reaction RuO(dmbd)* → Ru(dmbd)* + O* on Ru(10-15), dmbd: 2,3-dimethylbutadiene / RPBE//rev-vdW-DF2 (remark: the barrier may be too low, as DFT didn't follow the whole path) / reaction barrier measured from the adsorbed reactant: 0.35 eV
decomposition of surface-bound CH3NHC to surface-bound CH3NC and hydrogen adatom on Mo(110) / RPBE//rev-vdW-DF2 / reaction barrier measured from the adsorbed reactant: 1.07 eV
CCHCHCCCHC* dissociation into CHCHCCCHC* and C* on Ir(211) / rev-vdW-DF2 (remark: this method missed its lab check) / reaction barrier measured from the adsorbed reactant: 1.11 eV
CCHCHCHC* dissociation into CHCHCHC* and C* on Rh(111) / rev-vdW-DF2 (remark: this method missed its lab check) / reaction barrier measured from the adsorbed reactant: 1.68 eV
reaction HBr* → Br* + H* on N-terminated ε-TaN(10-11) / r2SCAN+rVV10//rev-vdW-DF2 (remark: the same calculation in rev-vdW-DF2 missed its lab check; the saddle is mainly another motion than the bond's breaking) / reaction barrier measured from the adsorbed reactant: 0.11 eV / saddle-point energy with respect to the gaseous reactant: -0.82 eV